crystal  system  method  remark  theoretical VBM–CBM gap (counting any defect levels) [eV]
Ti-doped monoclinic HfO₂ (P21/c) with 12.5% of cation sites substituted  in-plane cell vectors of the polar phase's (111) plane scaled by +2% biaxial strain, own orientation of lowest energy, one special quasi-random Hf₂₈Ti₄O₆₄ cell  LDA  not checked against measurements  3.12